Calculated properties

ScGeTe3 (space group No. 162) was studied in r²SCAN, where its shear modulus equals 12 GPa and its Young's modulus equals 30 GPa. Mg3ZnO4 (space group P4/mmm) was studied in HSE, where its formation energy equals -2.45 eV atom⁻¹. Within r²SCAN, tribarium silicate (space group No. 140) is found to have a calculated density of 5.75 g/cc, an energy relative to competing phases of -5 meV per atom and a cohesive energy Ec of 5.93 eV atom⁻¹. RhIrB2 (space group No. 51) was studied in r²SCAN, where its calculated density equals 11.88 g/cc, its energy relative to competing phases equals 60 meV per atom, its cohesive energy Ec equals 6.50 eV atom⁻¹ and its electronic density of states at the Fermi level N(EF) equals 0.13 per eV per atom. CoPd2 (space group No. 129) was studied in r²SCAN (remark: the magnetic order is undecided), where its net magnetization equals 0.84 μB per atom. Within the study of a defect in HSE06 (with r2SCAN's lattice and size correction), Sn on Sc's site in Mg3ScN3 (space group P63/mmc) is found to have an EC − ED for Sn (HSE06) of 0.46 eV, a HSE06 defect acceptor level above the VBM of 2.72 eV and a deepest defect level from the nearest band edge (HSE06) of 0.46 eV. Cu2ReCl6 (space group No. 34) was studied in r2SCAN+rVV10, where its maximum local magnetic moment equals 1.72 Bohr magnetons, its magnetization equals 0.00 T and its energy change from FM to the most stable non-FM ordering equals -24 meV per magnetic atom. Within r2SCAN+rVV10, AcI3 (space group P21/m) is found to have a formation energy of -1.80 eV atom⁻¹. LuTa3O9 (space group No. 11) was studied in r²SCAN, where its calculated E_gap equals 3.94 eV. Ca2Zr3O8 (201) (space group No. 2) was studied in r²SCAN (remark: perhaps lowered by a distortion), where its γ_surf equals 0.99 J m-2. Within r2SCAN+U, Ni3Mn3V4O16 (space group No. 155) (remark: the magnetic order is undecided) is found to have a net magnetization of 0.23 μB per atom. Ni6Cd2TlSn2 (space group No. 166) was studied in r²SCAN, where its calculated density equals 9.46 g/cc, its energy relative to competing phases equals 50 meV per atom, its cohesive energy Ec equals 3.57 eV atom⁻¹ and its electronic density of states at the Fermi level N(EF) equals 0.52 per eV per atom. LaYB2O6 (space group No. 2) was studied in r²SCAN, where its calculated density equals 4.88 g/cc, its energy relative to competing phases equals 27 meV per atom and its cohesive energy Ec equals 7.05 eV atom⁻¹. Within HSE, In4TeSe5 (space group Imma) is found to have a calculated E_gap of 0.25 eV. Within r²SCAN, Li2Pd2Cu (space group No. 139) is found to have a B0 of 62 GPa. Within r2SCAN+rVV10, LiZn3InS5 (-312) (space group No. 1) is found to have a γ_surf of 0.71 J m-2.